Computed values

When Cs$_{2}$NaTlF$_{6}$ (Fm$\bar{3}$m) is calculated with DFT-HSE06, the V/N is 18.7 Å³/atom.
We ran r²SCAN+rVV10 on La$_{2}$HfN$_{2}$Se$_{2}$ (I4/mmm) and found that its crystal density is 7.66 g cm⁻³, its signed distance to the hull of all other phases (positive above) is 20 meV per atom and its crystal binding energy relative to isolated atoms is 6.44 eV atom⁻¹.
When RbLuMg2Se4 (R-3m) is calculated with r²SCAN+rVV10, the E$_{f}$ is -1.68 eV atom⁻¹.
When K$_{2}$PtI$_{2}$F$_{2}$ (Immm) is calculated with DFT-r2SCAN, the E$_{f}$ is -1.65 eV atom⁻¹.
When cubic Rb$_{3}$Bi is calculated with r²SCAN+rVV10, the crystal density is 4.38 g cm⁻³, the signed distance to the hull of all other phases (positive above) is -97 meV per atom and the crystal binding energy relative to isolated atoms is 1.73 eV atom⁻¹. In experiments on it, the density is 4.27 g/cm³ (cubic, X-ray density).
We ran r²SCAN+rVV10 on YScS$_{3}$ (Pnma) and found that its crystal density is 3.63 g cm⁻³, its signed distance to the hull of all other phases (positive above) is 0 meV per atom and its crystal binding energy relative to isolated atoms is 5.88 eV atom⁻¹. Measurements on YScS3 (orthorhombic, Pna21) find a density of 3.63 g/cm³ (single crystal, X-ray density).
We ran DFT-r2SCAN on AgBa$_{2}$F$_{6}$ (I4/mmm) and found that its crystal density is 5.65 g cm⁻³, its signed distance to the hull of all other phases (positive above) is 49 meV per atom, its crystal binding energy relative to isolated atoms is 4.55 eV atom⁻¹ and its density of states at the Fermi energy is 0.08 per eV per atom.
We ran DFT-r2SCAN on KCu$_{2}$Mg$_{2}$V$_{3}$O$_{12}$ (C2/c) and found that its magnetic moment is 0.00 μB per atom.
When ordered NiSe$_{0.5}$S$_{0.5}$ (P$\bar{6}$m2) is calculated with r²SCAN linear response, mean field, the mean-field Néel temperature T_N from linear-response theory is 742 K.
We ran DFT-PBE on Te (I4/mcm) and found that its E$_{f}$ is 0.11 eV atom⁻¹. In the lab, Te (amorphous) shows a formation enthalpy of 2.7 kcal/mol (298 K, amorphous precipitate).
We ran DFT-HSE06 on Na$_{2}$CuBe$_{3}$As$_{3}$ (Imm2) and found that its computed E$_{g}$ (direct) is 1.16 eV.
We ran r²SCAN+D4 on AgI (P3m1) and found that its crystal density is 6.10 g cm⁻³ and its signed distance to the hull of all other phases (positive above) is 37 meV per atom. In experiments on AgI (phase not stated), the density is 5.71 g/cm³ (298 K).
When Na$_{2}$CaPbO$_{4}$ (C2/m) is calculated with DFT-r2SCAN, the magnetic moment is 0.00 μB per atom.
We ran DFT-PBE on LiSbO$_{2}$ (P2$_{1}$/c) and found that its E$_{f}$ is -1.61 eV atom⁻¹.
When K$_{2}$CoPdF$_{6}$ (P4/mmm) is calculated with r²SCAN+U, the V/N is 14.5 Å³/atom.
When CeMn3Cr4O12 (Im-3) is calculated with r²SCAN+U, the E$_{f}$ is -2.48 eV atom⁻¹.